DFT results

According to HSE06, the O_As defect in Al₄Sb₃As in P-43m (remark: further charges may be stable) has a transition level above valence band (+1/-1) of 0.89 eV and a transition level below conduction band (+1/-1) of 0.55 eV. According to HSE06, the Co_Zn defect in CaZn₂Sb₂ in P-3m1 has a transition level above valence band (0/-1) of 0.14 eV and a transition level below conduction band (0/-1) of 0.36 eV.